Calculations on Pb$_2$GeF$_8$ in C2/m with DFT (r2SCAN) yield an average volume per atom of 15.5 Å³ per atom.

With rVV10, we obtain for COTe in R3m (P = 0.5 GPa) an average volume per atom of 24.9 Å³ per atom.

With CHGNet 0.3.0 (machine-learned potential), we obtain for Ba2ScBiN6 in P4/mmm (+0.8% uniaxial strain along [110]) an average volume per atom of 16.6 Å³ per atom.

With rVV10, we obtain for C$_{18}$H$_{10}$F$_2$N$_2$Te$_4$ in P$\bar{1}$ an average volume per atom of 12.5 Å³ per atom.